Sn2Ge3SeTe4 [R3m] by r²SCAN => theoretical minimum direct band gap 0.596 eV
YAuP [P-6m2] by r²SCAN => mean density of states in a window of roughly ±0.2 eV centred on E_F 0.488 states/eV per atom, average Fermi velocity 4.795 10⁵ m/s, unscreened plasma energy averaged over polarisation directions 4.122 eV, ħω_p,ab 3.992 eV, intraband plasma frequency ω_p (E ∥ c) 4.371 eV, ⟨ρλ⟩ (orientational average) 15.11 10⁻¹⁶ Ω m²
SrCaPt3Cu [R3m, no. 160] by r²SCAN => volume per atom 19 A^3/atom
Ca4AsTe2Cl [I4/mmm] by r²SCAN => formation energy per atom -1.9 eV/atom
BaHgIn3 [I-4m2, no. 119] by MACE-MPA-0 (machine-learned potential) => elastic modulus C44 17.57 GPa, Poisson's ratio (Voigt–Reuss–Hill average) 0.311, polycrystalline longitudinal sound velocity 2.600 km/s, S-wave velocity of the polycrystalline material 1.363 km/s, Θ_D (elastic) 145.1 K
RhAuNi2Ge2 [P4mm, no. 99] by MACE-MPA-0 (machine-learned potential) => highest Gamma-point phonon wavenumber of the calculated cell 278.6 cm-1
tetragonal Ru2Ge3, -1.5% (001) biaxial strain by r²SCAN (remark: without LO-TO splitting) => highest-frequency Γ mode without LO–TO splitting 333 cm-1
Cu2ZnI2Cl2 [Cmm2] by LDA (VWN) (remark: doubtful: it includes the strain energy of another functional's geometry) => enthalpy of mixing ΔH_mix from the P-42m end members Cu2ZnI4 and Cu2ZnCl4 17.89 meV atom⁻¹
Ti6Cd2Cu [Fmmm, no. 69], +2.25% strain along the [010] axis, no transverse cell relaxation by WC => mean density of states in a window of roughly ±0.2 eV centred on E_F 0.868 states/eV per atom
CaMg5P4 [P-3m1, no. 164], +2.4% (0001) biaxial strain, out-of-plane dimension fixed by r²SCAN => low-frequency dielectric constant 21
Y2TiRh3 [P4/mmm, no. 123], lattice fixed to that of Sc2TiRh3 by r²SCAN => mean density of states in a window of roughly ±0.2 eV centred on E_F 0.662 states/eV per atom, unscreened plasma energy averaged over polarisation directions 4.510 eV, ħω_p,ab 4.253 eV, intraband plasma frequency ω_p (E ∥ c) 4.985 eV, ⟨ρλ⟩ (orientational average) 10.79 10⁻¹⁶ Ω m², product of resistivity and electron mean free path in the ab plane 12.01 10⁻¹⁶ Ω m²
NaAlZrO4 [I-4, no. 82] by HSE => formation energy per atom -3.0 eV/atom
Mn [R-3m] by PET-OMAD-S (machine-learned potential) => wavenumber of the lowest-lying optical phonon at the Brillouin zone centre (negative if imaginary) 127.1 cm-1
RbLi2PBr6 [R-3, no. 148] by r²SCAN => wavenumber of the lowest-lying optical phonon at the Brillouin zone centre (negative if imaginary) 42.75 cm-1, ⟨ε_∞⟩ 3.386, polarization-averaged long-wavelength refractive index 1.840, Δn (n_e − n_o) -0.253
Cs2NaRhCl6 [Fm-3m, no. 225] by GGA-PBEsol => directionally averaged hole effective mass (harmonic mean) 3.135 m_e, G_VRH 13.20 GPa, aggregate Young's modulus Y (VRH) 33.48 GPa, elastic modulus C11 44.75 GPa, elastic modulus C12 13.65 GPa
AcScTeO6 [P312, no. 149], uniaxial [0001] strain of -2% by PBEsol+D3(BJ) => E_strain 1.885 meV atom⁻¹, uniaxial stress (tension positive) -2.083 GPa